Simulation summary

Crystal; Space group; Case; measured; Theory; Result
hexagonal Hg2K; No. 190; -; Hg2K (α, Hg2K type, orthorhombic, Imma): density = 7.95 g/cm³; r2SCAN meta-GGA; "mass per unit volume 7.78 g/cm^3; E_hull (compound itself excluded from the hull) 16 meV/atom; E_coh per atom 0.88 eV atom⁻¹; density of states at the Fermi level 0.52 per eV per atom"
hexagonal Pt3Hf3Sc2C; No. 193; -; -; r2SCAN meta-GGA; atomic volume 17.1 Å^3/atom
cubic TlKSe; No. 216; -; -; HSE06 hybrid DFT; formation energy -0.71 eV atom⁻¹
hexagonal BeV2B3; No. 194; -; -; r2SCAN meta-GGA; formation energy -0.66 eV atom⁻¹
triclinic Rb2Na3N15; No. 2; -; -; r2SCAN meta-GGA; atomic volume 16.9 Å^3/atom
V4Mo3Sn; Im-3m; -; -; DFT (PBE); net magnetization 0.00 μ_B/atom
monoclinic Au2NaKO4; No. 10; -; -; r²SCAN+rVV10; "shear modulus of elasticity 26 GPa; E-modulus 70 GPa"
ThRu2B2; Fddd; (101) surface; -; r2SCAN meta-GGA; surface energy 2.11 J m-2